First-principles data

Task: estimate the GGA-PBEsol result for Pd8Zn2Sb [C2/m].
Answer: density of states within about 0.4 eV of the Fermi level 0.480 states/eV per atom

Q: What does GGA-PBEsol give for Ir3Cd7 [Im-3m] (-1.5% biaxial strain in the (111) plane, other dimensions held)?
A: The density of states within about 0.4 eV of the Fermi level is 0.497 states/eV per atom, the energy relative to the unstrained cell is 5.979 meV/atom and the mean in-plane stress, positive in tension is -3.196 GPa.

Q: What does GGA-PBEsol give for Ni3Cd [I4/mmm] (spins alternating (100) planes) (remark: doubtful: the run may have ended in a false, metastable or unconverged electronic or spin state)?
A: The density of states within about 0.4 eV of the Fermi level is 1.398 states/eV per atom, the largest spin moment on one atom is 0.366 μB and the energy relative to the ferromagnetic start is 3.39 meV per Ni atom.

Task: estimate the PBEsol+D3 result for C4N5O3 [P-1] (at 4.5 GPa).
Answer: density of states within about 0.4 eV of the Fermi level 0.192 states/eV per atom

Q: What does r2SCAN meta-GGA give for Zr3TaC2 [P-3m1]?
A: The density of states within about 0.4 eV of the Fermi level is 0.695 states/eV per atom.

Q: What does OFR2 give for Ta2P [Pnma]?
A: The density of states within about 0.4 eV of the Fermi level is 0.550 states/eV per atom.

Q: What does revTPSS give for LaIrSi [P213]?
A: The density of states within about 0.4 eV of the Fermi level is 0.402 states/eV per atom.

Q: What does r2SCAN+rVV10 give for hexagonal Laves phase Mn2Co3Ge (-1.5% biaxial strain in the (11-20) plane, other dimensions held)?
A: The density of states within about 0.4 eV of the Fermi level is 0.597 states/eV per atom, the spin polarisation near the Fermi level is -46.00 % and the largest spin moment on one atom is 3.829 μB.

Task: estimate the MS-PBEl result for G-phase MnAl12 (-0.75% uniaxial strain along [111]).
Answer: density of states within about 0.4 eV of the Fermi level 0.268 states/eV per atom

Task: estimate the HSE06+D3(BJ) result for TiWS2Se2 [P-3m1].
Answer: density of states within about 0.4 eV of the Fermi level 0.145 states/eV per atom

Q: What does r2SCAN-L give for LaPt2Ge2 [I4/mmm]?
A: The density of states within about 0.4 eV of the Fermi level is 0.625 states/eV per atom.

Task: estimate the HSE06+D3(BJ) result for Zr2Pt2Se5Te3 [P3m1] (-2.4% biaxial strain in the (0001) plane).
Answer: density of states within about 0.4 eV of the Fermi level 0.182 states/eV per atom